Compound & Symmetry & Case & Functional & Result \\
\hline
monoclinic Cs$_2$CaMg$_2$Te$_4$ (cesium calcium magnesium telluride) & C2/m & - & DFT (PBEsol) & volume per atom 36.7 A^3/atom \\
Zr3In & P63/mmc & on the lattice of Ti3In & MS1 & power reflection coefficient at 589 nm 61.31 %; real part of the complex refractive index at 589 nm 3.104; 589 nm extinction coefficient 3.905; real part of the complex refractive index at 193 nm 1.538; 193 nm extinction coefficient 1.960 \\